compound & symmetry & system & theory & remark & result \\
\hline
germanium vacancy close to the interface between SiO$_{2}$ and Si$_{0.75}$Ge$_{0.25}$(110) strained to the Si lattice constant & - & 2.8 Å into the Si0.75Ge0.25 from interface 1, at a site bonded to 4 Si, Fermi level at the VBM of Si0.75Ge0.25, against Ge & DFT (r2SCAN) & one site in one model; a nearby site is lower; a lower state of another sort isn't counted; not checked against measurements & formation energy (charge +1) 4.38 eV; formation energy (charge -2) 4.73 eV \\
Al1 Sc1 & Pm-3m, No. 221 & B interstitial, minimum-energy position, 2 Al and 4 Sc around B, α-B (rhombohedral) as the reservoir & RPBE on rescaled r²SCAN geometries & not checked against measurements & solution energy (without zero-point energy) 0.87 eV \\
initially bare β-Si3N4(10-10), after adsorbing 4.5 Cl per nm² & - & 1.32 nm² cell & HSE06//r²SCAN+rVV10 & a rebuilt layer, which a real surface needn't reach & shift of the vacuum level from the unmodified surface (against the potential deep in the slab) 0.16 eV \\
perovskite BaZrO$_{3}$ with 2 substitutional Ga_Zr and 1 V_O in 8 formula units & - & lowest-total-energy arrangement found, relaxed lattice and positions, Amm2, c ≥ b ≥ a pseudocubic, uniform single domain at 0 K, cell held fixed & DFT (LDA) & the same calculation in r2SCAN+rVV10 missed its lab check & lowest principal static permittivity 32.7; middle principal static permittivity 35.2; highest principal static permittivity 45.6 \\
Al3Ir & P63/mmc & free-standing 0.46 nm thick (10-10) film, 4 atomic layers, both faces Al-terminated & DFT (r2SCAN) & this method missed its lab check on elements' work functions; partly reconstructed from the ideal cut & work function 4.44 eV \\
zinc-blende gallium phosphide & F-43m, No. 216 & Br at the P position & r²SCAN with HSE06 band edges & - & transition level above valence band (+2/+1) 1.55 eV; transition level below conduction band (+2/+1) 0.70 eV; transition level above valence band (+1/0) 1.90 eV; transition level below conduction band (+1/0) 0.36 eV \\
α-quartz SiO$_{2}$(0001) (9.7 geminal silanols per nm²) with 6.3 OH per nm² replaced by Cl & - & one impact of a neutral 25 eV Ar atom, perpendicular incidence, aimed 0.1 Å off the highest Si atom, path 1.97 Å from Cl (2.7 Å above the top) and 1.32 Å from H (1.7 Å above the top), substrate at 0 K & r²SCAN+rVV10 on r²SCAN geometries & not checked against measurements; one trajectory, not a mean; too near zero to tell its sign & lasting energy change (of the relaxed slab and whatever left it, at rest, over the untouched slab and the free projectile) 0.35 eV \\
Zn_2 cluster on a 1T-PtSe$_{2}$ monolayer & - & prior to any reaction with the substrate & HSE06+D3(BJ)//r²SCAN+rVV10 & the same calculation in r2SCAN+rVV10 missed its lab check & energy of the heaped or upright form less the flat-lying form 0.32 eV \\